Task: estimate the TASK result for a Si DB backed by three O atoms near the Si(110)/SiO$_2$ interface (4.3 Å into the amorphous SiO2 from interface 2) (remark: one site in one model; one charge is only metastable; the same calculation in HSE06 missed its lab check).
Answer: transition level above valence band of Si (+1/0) -0.03 eV and transition level above valence band of Si (0/-1) 2.06 eV